First-principles data

When the band of the bend of OH bonded to Si (mixed with the Si-O stretch of OH bonded to Si; motion of the slab's own bonds; one mode per cell) at the reacting site after the step O-H* + Si(nPr)Cl3 → O-Si(nPr)Cl2* + HCl on amorphous SiO2 with 4.1 OH/nm² (simulation cell of 1.5 nm²) is calculated with r2SCAN+rVV10 (remark: one small patch, and a learned potential made the glass; the product may have lower forms), the proportion of the band due to the named motion is 42 %.
We ran HSE06 on r2SCAN geometries on an O atom (bonded to 1 In, 1 Ga and 1 Zn at 1.78 to 2.16 Å) in amorphous In-Ga-Zn oxide (In:Ga:Zn = 2:2:1) (defect-free, quenched sample 4) (remark: such values missed their lab check; a learned potential made the glass) and found that its ¹⁷O NMR quadrupolar coupling parameter C_Q is -3.63 MHz.
When Cu at the (10-12)[1-210] symmetric tilt grain boundary in hcp Ru (substituting for Ru, 5.84 solute atoms per nm²) is calculated with LAK + Landauer transport (remark: the same calculation in r2SCAN missed its lab check on pure metals' clean boundaries; may not be converged), the excess specific resistance relative to the clean boundary is 0.035 fΩ m², the resistance-area product is 0.585 fΩ m², the average reflection probability R is 50.6 % and the area-normalized Landauer conductance is 0.8641 ×10¹⁵ S/m².
When ZrO2 with the monoclinic P21/c structure, Mg acceptors on 3.12% of the cation sublattice, O-site vacancies (1.56%) providing charge compensation (on a (001) polar-phase template at -2% epitaxial strain, in its own energetically favored orientation, one Zr31MgO63 quasirandom configuration) is calculated with LDA (remark: not checked against measurements), the pseudocubic lattice parameter, shortest axis is 4.914 Å, the intermediate pseudo-cubic cell parameter is 5.099 Å and the length of the longest pseudocubic cell edge is 5.332 Å.
We ran ωB97M-V//r2SCAN+rVV10 on the etch reaction SrF2(s) + CH3OH(g) → SrF(OCH3)(g) + HF(g) of SrF2 (bulk) in Fm-3m (remark: only r2SCAN+rVV10 has a lab check's verdict) and found that its overall reaction energy per atom removed is 5.34 eV.
When substitutional Si on Ti sites at the (101) twin boundary in C54 TiSi2 (2.49 solute atoms per nm², with a the shortest axis and c the longest) is calculated with r2SCAN, the d_min(Si-Si) is 2.44 Å, the minimum Si-Ti internuclear distance is 2.63 Å, the Bader partial charge on the Si solute is -0.22 e and the additional expansion perpendicular to the boundary plane vs. the clean boundary is -0.03 Å.
We ran RPBE on rescaled r2SCAN geometries on cleavage fracture on a (111) plane decorated with Mo_Al substitutional defects in Al in Fm-3m (Mo areal density 3.63 nm⁻², i.e. 1 per 4 in-plane primitive cells, uncharged cell, interlayer spacing 2.30 Å at the cut) (remark: the same calculation in r2SCAN missed its lab check) and found that its change in relaxed ideal work of fracture per Mo atom (energy at the new surface minus that in the bulk, negative if embrittling) is 0.48 eV and its change in relaxed work of separation ΔW_sep/W_sep,0 relative to the pure crystal is 17.8 %.
When the protonolysis reaction Al(CH3)2Cl(g) + HCOOH(g) → Al(HCOO)(CH3)Cl(g) + CH4(g) is calculated with ωB97X-D3(BJ), the length of the new aluminum–oxygen bond in the first reaction product is 1.92 Å, the first-product Mayer bond order for the newly created Al–O bond is 1.25, the charge on Al in the first product from Hirshfeld population analysis is 0.54 e, the newly formed H–C bond distance in product 2 is 1.10 Å and the Mayer bond order of the new H-C bond in the second product is 1.00.